{"formula": "orthorhombic W2Co3Al", "sg": "Cmmm", "case": "on the lattice of Ti2Co3Al", "xc": "r2SCAN", "avg. NN distance rNN [angstrom]": 2.529, "mean distance between the tungsten site and the 8 closest atoms [angstrom]": 2.554}
{"formula": "monoclinic PbGe2Te3", "sg": "Cm", "case": "+2% biaxial strain in the (001) plane, other dimensions held", "xc": "r2SCAN", "avg. NN distance rNN [angstrom]": 2.859, "shortest bond length from Te to its first coordination sphere [angstrom]": 2.792, "longest Te–neighbour distance in the first coordination sphere [angstrom]": 3.717}
{"formula": "tetragonal Co8Al3C", "sg": "P422", "case": "on the lattice of W8Al3C", "xc": "r2SCAN", "avg. NN distance rNN [angstrom]": 2.354, "mean distance between the cobalt site and the 12 closest atoms [angstrom]": 2.790}
{"formula": "orthorhombic Co2RhNi3Cd6", "sg": "Immm", "case": "on the lattice of Co2RhNi3Zn6", "xc": "r2SCAN", "avg. NN distance rNN [angstrom]": 2.462, "mean distance between the cadmium site and the 14 closest atoms [angstrom]": 2.649}
{"formula": "trigonal GaAl2N3", "sg": "P-3m1", "case": "+2% uniaxial strain along [11-20], other dimensions held", "xc": "r2SCAN", "avg. NN distance rNN [angstrom]": 2.039, "shortest bond length from Ga to its first coordination sphere [angstrom]": 2.090, "longest Ga–neighbour distance in the first coordination sphere [angstrom]": 2.106}
{"formula": "trigonal AlPSiS", "sg": "P3m1", "case": "on the lattice of AlAsSiS", "xc": "r2SCAN+D3(BJ)", "avg. NN distance rNN [angstrom]": 2.310, "mean distance between the phosphorus site and the 3 closest atoms [angstrom]": 2.308}
{"formula": "trigonal VTaP2", "sg": "P-3m1", "case": "on the lattice of VWP2", "xc": "r2SCAN", "avg. NN distance rNN [angstrom]": 2.389, "mean distance between the tantalum site and the 6 closest atoms [angstrom]": 2.488}
{"formula": "tetragonal Zr2VC3", "sg": "I4/mmm", "case": "on the lattice of Zr2TiC3", "xc": "r2SCAN", "avg. NN distance rNN [angstrom]": 2.190, "mean distance between the vanadium site and the 6 closest atoms [angstrom]": 2.257}
{"formula": "rhombohedral In2ScGaN4", "sg": "R3m", "case": "on the lattice of Y2ScGaN4", "xc": "PBEsol", "avg. NN distance rNN [angstrom]": 2.289, "mean distance between the indium site and the 6 closest atoms [angstrom]": 2.356}
{"formula": "rhombohedral Li2MgZnN2", "sg": "R3m", "case": "+3% shear strain between [11-20] and [1-100]", "xc": "r2SCAN", "avg. NN distance rNN [angstrom]": 2.083, "shortest bond length from Zn to its first coordination sphere [angstrom]": 2.097, "longest Zn–neighbour distance in the first coordination sphere [angstrom]": 2.443}
{"formula": "tetragonal Sr2CuZnO4", "sg": "P4/mmm", "case": "on the lattice of Ba2CuZnO4", "xc": "r2SCAN", "avg. NN distance rNN [angstrom]": 2.045, "mean distance between the strontium site and the 8 closest atoms [angstrom]": 2.789}
{"formula": "tetragonal CaAgZnSi2", "sg": "I-4m2", "case": "+3% biaxial strain in the (001) plane, other dimensions held", "xc": "r2SCAN", "avg. NN distance rNN [angstrom]": 2.629, "shortest bond length from Ca to its first coordination sphere [angstrom]": 3.268, "longest Ca–neighbour distance in the first coordination sphere [angstrom]": 3.394}
{"formula": "tetragonal FeCo2AlC", "sg": "P4/mmm", "case": "+2% biaxial strain in the (100) plane, other dimensions held", "xc": "r2SCAN", "avg. NN distance rNN [angstrom]": 2.050, "shortest bond length from Co to its first coordination sphere [angstrom]": 1.880, "longest Co–neighbour distance in the first coordination sphere [angstrom]": 1.917}
{"formula": "tetragonal SrCu2SiSe4", "sg": "I-42m", "case": "on the lattice of CaCu2SiSe4", "xc": "r2SCAN", "avg. NN distance rNN [angstrom]": 2.394, "mean distance between the strontium site and the 4 closest atoms [angstrom]": 2.949}
{"formula": "ScTiRuFe", "sg": "F-43m", "case": "on the lattice of ScZrRuFe", "xc": "r2SCAN", "remark": "doubtful", "avg. NN distance rNN [angstrom]": 2.753, "mean distance between the titanium site and the 8 closest atoms [angstrom]": 2.753}
{"formula": "YAg2GaS4", "sg": "I-4", "case": "on the lattice of ScAg2GaS4", "xc": "HSE06", "avg. NN distance rNN [angstrom]": 2.367, "mean distance between the yttrium site and the 4 closest atoms [angstrom]": 2.577}
{"formula": "monoclinic MoTiSiGe3", "sg": "C2", "case": "-2.25% biaxial strain in the (010) plane, other dimensions held", "xc": "r2SCAN", "avg. NN distance rNN [angstrom]": 2.505, "shortest bond length from Si to its first coordination sphere [angstrom]": 2.476, "longest Si–neighbour distance in the first coordination sphere [angstrom]": 3.296}
{"formula": "L12 Ni3Mn", "case": "on the lattice of Ni3Pd", "xc": "r2SCAN", "avg. NN distance rNN [angstrom]": 2.551, "mean distance between the manganese site and the 12 closest atoms [angstrom]": 2.551}
{"formula": "RhSn2", "sg": "I4/mcm", "case": "+2% biaxial strain in the (001) plane, other dimensions held", "xc": "r2SCAN", "avg. NN distance rNN [angstrom]": 2.841, "shortest bond length from Rh to its first coordination sphere [angstrom]": 2.841, "longest Rh–neighbour distance in the first coordination sphere [angstrom]": 2.855}
{"formula": "3R-silver gallate", "case": "+6.75% shear strain between [1-100] and [11-20]", "xc": "PBEsol", "avg. NN distance rNN [angstrom]": 1.990, "shortest bond length from Ag to its first coordination sphere [angstrom]": 2.083, "longest Ag–neighbour distance in the first coordination sphere [angstrom]": 2.083}
{"formula": "orthorhombic barium zinc oxide", "sg": "Cmcm", "case": "+3% biaxial strain in the (010) plane, other dimensions held", "xc": "r2SCAN", "avg. NN distance rNN [angstrom]": 2.209, "shortest bond length from O to its first coordination sphere [angstrom]": 1.995, "longest O–neighbour distance in the first coordination sphere [angstrom]": 2.048}
{"formula": "orthorhombic GeAsSe", "sg": "Pnna", "case": "+3% biaxial strain in the (001) plane, other dimensions held", "xc": "r2SCAN+D3(BJ)", "avg. NN distance rNN [angstrom]": 2.408, "shortest bond length from Se to its first coordination sphere [angstrom]": 2.374, "longest Se–neighbour distance in the first coordination sphere [angstrom]": 2.395}
{"formula": "orthorhombic tin monocarbide", "sg": "Imm2", "case": "on the lattice of GeC", "xc": "r2SCAN", "avg. NN distance rNN [angstrom]": 1.743, "average Sn-site bond length (first coordination sphere) [angstrom]": 2.047}
{"formula": "post-perovskite magnesium metagermanate", "case": "+1% biaxial strain in the (100) plane, other dimensions held", "xc": "r2SCAN", "avg. NN distance rNN [angstrom]": 1.937, "shortest bond length from O to its first coordination sphere [angstrom]": 1.911, "longest O–neighbour distance in the first coordination sphere [angstrom]": 2.035}